First-principles data

Zinc at the aluminum position (ZnAl) in ordered In0.25Al0.75P (P-43m) (alloy with ordered site occupancies) was studied in HSE06 hybrid DFT (remark: may be too deep; the host's gap may be too narrow; not checked against measurements), where its trap level E_t − E_v (0/-1) equals 0.30 eV and its trap depth E_c − E_t (0/-1) equals 2.11 eV.

Within HISS, the complex formed by a vacancy on the oxygen sublattice and barium at the hafnium position (VO–BaHf) in monoclinic hafnium oxide (3-fold Hf-coordinated O site, mean distance 2.08 Å, total magnetic moment 1 μB for q = +1 and 0 μB for q = 0) (remark: one charge is never the lowest (negative U); this method missed its lab check) is found to have a trap level E_t − E_v (+1/0) of 1.17 eV and a trap depth E_c − E_t (+1/0) of 5.41 eV.

The complex formed by the hydrogen interstitial and a vacancy on the zinc sublattice (H_i–V_Zn) in B4 zinc oxide (total magnetization (μB): 2 for q = +1, 1 for q = 0) was studied in DD-r2SCAN, where its trap level E_t − E_v (+1/0) equals 0.76 eV and its trap depth E_c − E_t (+1/0) equals 2.59 eV.

The hydrogen interstitial (H_i) in ordered Ga0.75Al0.25P (P-43m) (alloy with ordered site occupancies) was studied in DD-RSH-CAM (remark: a lower state may be missing; this method missed its lab check), where its trap level E_t − E_v (+1/-1) equals 1.33 eV and its trap depth E_c − E_t (+1/-1) equals 1.04 eV.

Within DD-r2SCAN, the complex formed by scandium at the zirconium position and scandium at the zirconium position (ScZr–ScZr) in monoclinic zirconia (P2_1/c) (most stable geometry for each charge state) (remark: the pair may not be bound; its two charges lie on unlike sites or axes; not checked against measurements) is found to have a trap level E_t − E_v (0/-2) of 1.58 eV, a rate of change with pressure of E_T − E_V for the (0/-2) level of 8 meV/GPa and a d(E_C − E_T)/dp, 0/-2 level of -6 meV/GPa.

Within r2SCAN meta-GGA, the complex formed by zinc at the gallium position and calcium at the gallium position (ZnGa–CaGa) in wurtzite gallium nitride (most stable geometry for each charge state) (remark: the pair may not be bound; its two charges lie on unlike sites or axes; not checked against measurements) is found to have a trap level E_t − E_v (-1/-2) of 0.99 eV, a rate of change with pressure of E_T − E_V for the (-1/-2) level of 7 meV/GPa and a d(E_C − E_T)/dp, -1/-2 level of 28 meV/GPa.

an extra Nb atom in hydrogenated amorphous silicon carbonitride (SiCN:H) with 39% H (mean over cells' lowest sites) was studied in r2SCAN meta-GGA (remark: not checked against measurements; the glass is a bond-switching model; inside a band), where its trap level E_t − E_v (+3/+2) equals -0.60 eV.

P on S's site in zinc-blende ZnS (F-43m) was studied in HSE06 hybrid DFT (remark: the host's gap may be too narrow; not checked against measurements), where its trap level E_t − E_v (0/-1) equals 0.98 eV and its trap depth E_c − E_t (0/-1) equals 2.39 eV. Experimentally, ZnS (phase not stated) has a defect level above the valence band of 550 meV (for P, acceptor).

Within HSE06 hybrid DFT, platinum at the gallium position (PtGa) in luzonite Ga0.75Al0.25As (P-43m) (alloy with ordered site occupancies) (remark: spin-orbit coupling matters here, and is left out; less sure for a partly filled d or f shell) is found to have a trap level E_t − E_v (+1/0) of 0.29 eV, a trap depth E_c − E_t (+1/0) of 1.38 eV, a trap level E_t − E_v (0/-1) of 0.80 eV, a trap depth E_c − E_t (0/-1) of 0.87 eV, a trap level E_t − E_v (-1/-2) of 1.30 eV and a trap depth E_c − E_t (-1/-2) of 0.38 eV.

S on O's site in Dy2O3 (Ia-3) was studied in r2SCAN with HSE06 band edges (remark: the host's gap may be too narrow; 4f levels left out), where its trap level E_t − E_v (+2/0) equals 1.68 eV and its trap depth E_c − E_t (+2/0) equals 3.77 eV.

Technetium at the silicon position (TcSi) in β-silicon nitride (total magnetization (μB): 0 for q = -1, 1 for q = -2) was studied in HSE06 hybrid DFT, where its trap level E_t − E_v (-1/-2) equals 4.71 eV and its trap depth E_c − E_t (-1/-2) equals 1.06 eV.

Antimony at the silicon position (SbSi) in zirconium silicate (ZrSiO4) (I4_1/amd) was studied in G0W0 from r2SCAN + r2SCAN relaxation energies (remark: a charge may not be stable; the host's gap may be too narrow; not converged with the cell's size; not checked against measurements), where its trap level E_t − E_v (+1/0) equals 4.08 eV and its trap level E_t − E_v (0/-1) equals 4.01 eV.

Gold at the lanthanum position (AuLa) in rhombohedral lanthanum aluminate (R-3c) was studied in G0W0 from r2SCAN + r2SCAN relaxation energies (remark: spin-orbit coupling matters here, and is left out; less sure for a partly filled d or f shell; r2SCAN misplaces the host's 4f levels; a lower state may be missing; the host's gap may be too narrow; not converged with the cell's size; not checked against measurements), where its trap level E_t − E_v (0/-2) equals 1.62 eV.

The complex formed by the nitrogen interstitial and titanium at the silicon position (N_i–Ti_Si) in 4H-silicon carbide (most stable geometry for each charge state) was studied in DD-r2SCAN (remark: not checked against measurements), where its trap level E_t − E_v (0/-1) equals 1.61 eV, its rate of change with pressure of E_T − E_V for the (0/-1) level equals 12 meV/GPa and its d(E_C − E_T)/dp, 0/-1 level equals -9 meV/GPa.

Si on Ga's site next to a vacancy of In in InGaZnO4 (P2/m) (with its cations ordered, on the In site with 6 O neighbours at a mean 2.19 Å, net spin 2 μB at charge +2 and 1 μB at charge +1) was studied in DD-r2SCAN (remark: the same atoms are lower as another defect), where its trap level E_t − E_v (+2/+1) equals 1.20 eV and its trap depth E_c − E_t (+2/+1) equals 2.89 eV.

Lanthanum at the hafnium position (LaHf) in ordered Hf0.5Zr0.5O2 (Cmmm) was studied in HSE06 hybrid DFT (remark: less sure for a partly filled d or f shell; the host's gap may be too narrow; not checked against measurements), where its trap level E_t − E_v (+1/-1) equals 0.65 eV and its trap depth E_c − E_t (+1/-1) equals 4.71 eV.

Within HSE06 hybrid DFT, potassium at the tantalum position (KTa) in anosovite-type tantalum(V) nitride (8f position, CN = 6 (N), average neighbour distance 2.09 Å) is found to have a trap level E_t − E_v (+4/+2) of 0.35 eV, a trap depth E_c − E_t (+4/+2) of 1.92 eV, a trap level E_t − E_v (+2/-2) of 1.40 eV, a trap depth E_c − E_t (+2/-2) of 0.87 eV, a trap level E_t − E_v (-2/-4) of 1.95 eV and a trap depth E_c − E_t (-2/-4) of 0.32 eV.

Within r2SCAN meta-GGA, the complex formed by a substitutional silicon atom and a substitutional beryllium atom (SiC–BeC) in carbon (C) (Fd-3m) (most stable geometry for each charge state) is found to have a trap level E_t − E_v (0/-1) of 3.25 eV, a rate of change with pressure of E_T − E_V for the (0/-1) level of 16 meV/GPa and a d(E_C − E_T)/dp, 0/-1 level of -11 meV/GPa.

Rhenium at the bismuth position (ReBi) in BiSbTe3 (P2/m) (alloy with ordered site occupancies) was studied in HSE06 hybrid DFT (remark: an unsure finite-size correction; spin-orbit coupling matters here, and is left out; less sure for a partly filled d or f shell; this method missed its lab check), where its trap level E_t − E_v (+1/0) equals 0.45 eV and its trap depth E_c − E_t (+1/0) equals 0.19 eV.

Within DD-RSH-CAM, rhenium at the aluminum position (ReAl) in magnesium aluminate spinel (remark: spin-orbit coupling matters here, and is left out; less sure for a partly filled d or f shell; the carriers may be the host's own; a charge may not be stable; the host's gap may be too wide) is found to have a trap level E_t − E_v (+4/+3) of 0.89 eV and a trap depth E_c − E_t (+4/+3) of 8.35 eV.

The platinum interstitial (Pt_i) in cubic boron phosphide was studied in r2SCAN with HSE06 band edges (remark: a lower state may be missing; spin-orbit coupling matters here, and is left out; less sure for a partly filled d or f shell; a charge may not be stable; an unsure finite-size correction), where its trap level E_t − E_v (+2/+1) equals 0.19 eV and its trap depth E_c − E_t (+2/+1) equals 1.77 eV.

Cadmium at the yttrium position (CdY) in rhombohedral yttrium oxyfluoride was studied in r2SCAN with HSE06 band edges (remark: a charge may not be stable; an unsure finite-size correction; the carriers may be the host's own; the host's gap may be too narrow; this method missed its lab check), where its trap level E_t − E_v (-3/-4) equals 6.64 eV and its trap depth E_c − E_t (-3/-4) equals 0.00 eV.

interstitial Fe in a-SiCN:H with 39 at.% H (ground-state site in each structural model, averaged over models) was studied in PBEsol on r2SCAN geometries (remark: not checked against measurements; the glass is a bond-switching model; this method may prefer other sites), where its trap level E_t − E_v (0/-1) equals 2.06 eV.

Cadmium at the aluminum position (CdAl) in ordered AlSb0.5As0.5 (P-4m2) (alloy with ordered site occupancies) was studied in HSE06 hybrid DFT (remark: spin-orbit coupling matters here, and is left out; not converged with the cell's size; not checked against measurements), where its trap level E_t − E_v (0/-1) equals 0.40 eV and its trap depth E_c − E_t (0/-1) equals 0.94 eV.

Bismuth at the scandium position (BiSc) in ordered Sc0.125Al0.875N (Cm) (alloy with ordered site occupancies) was studied in r2SCAN with HSE06 band edges (remark: spin-orbit coupling matters here, and is left out; a charge may not be stable; the host's gap may be too narrow), where its trap level E_t − E_v (-1/-2) equals 5.25 eV and its trap depth E_c − E_t (-1/-2) equals 0.10 eV.

Within r2SCAN with HSE06 band edges, nickel at the aluminum position (NiAl) in ordered In0.25Al0.75As (P-43m) (alloy with ordered site occupancies) (remark: not converged with the cell's size; less sure for a partly filled d or f shell; a charge may not be stable; this method missed its lab check) is found to have a trap level E_t − E_v (+1/0) of 0.01 eV and a trap depth E_c − E_t (+1/0) of 2.14 eV.

Within HSE06 hybrid DFT, C on O's site next to interstitial K in α-quartz SiO2 (P3221) (in its lowest form at each charge) (remark: not checked against measurements) is found to have a trap level E_t − E_v (+1/0) of 3.50 eV.

Co interstitial in a-MgAl2O4 (ground-state site in each structural model, averaged over models) was studied in r2SCAN+rVV10 on r2SCAN geometries (remark: not checked against measurements; a learned potential made the glass; inside a band), where its trap level E_t − E_v (+3/+2) equals -0.12 eV.

Within r2SCAN meta-GGA, an extra Ag atom in amorphous La2Si2O7 (mean over cells' lowest sites) (remark: not checked against measurements; a learned potential made the glass) is found to have a trap level E_t − E_v (+2/+1) of 0.47 eV and a trap level E_t − E_v (+1/-1) of 3.39 eV.

Co on Mo's site beside an adatom of H in free-standing monolayer 2H-MoS2 was studied in HSE06 hybrid DFT (remark: such values missed their lab check), where its trap level E_t − E_v (0/-1) equals 1.51 eV, its trap depth E_c − E_t (0/-1) equals 0.71 eV, its Fermi-level position of the 0/-1 charge-state transition, with the vacuum level as zero equals -4.86 eV, its trap level E_t − E_v (-1/-2) equals 2.45 eV, its trap depth E_c − E_t (-1/-2) equals -0.23 eV and its Fermi-level position of the -1/-2 charge-state transition, with the vacuum level as zero equals -3.93 eV.

Cobalt at the titanium position (CoTi) in rutile (titanium dioxide) was studied in DD-RSH-CAM (remark: less sure for a partly filled d or f shell; a charge may not be stable; this method missed its lab check), where its trap level E_t − E_v (+1/0) equals 0.97 eV and its trap depth E_c − E_t (+1/0) equals 3.15 eV.

O on Si's site in diamond cubic Si (Fd-3m) (net spin 1 μB at charge +1 and 0 μB at charge 0) was studied in HISS (remark: it has rearranged away from the named sites; this method missed its lab check), where its trap level E_t − E_v (+1/0) equals 0.36 eV and its trap depth E_c − E_t (+1/0) equals 1.06 eV. Measurements on Si (Fd-3m) find a defect level below the conduction band of 0.16 eV (for O, donor).